r²SCAN+rVV10 run on Pbcn HfO₂ (011) slab in vacuum (3 cation layers), clean slab, indexed to a 4.9 × 5.7 × 5.2 Å bulk cell (remark: not checked against measurements; it may have no barrier to the lower form; only metastable; the k-mesh can miss a band edge) finished: ionization energy (IE) on the side with the higher vacuum energy = 6.97 eV, ionisation energy on the lower-vacuum-level side = 6.83 eV, electron affinity of the surface with the higher vacuum level = 3.29 eV, electron affinity relative to the lower of the film's two vacuum levels = 3.14 eV, calculated bandgap energy (counting any surface states) = 3.7 eV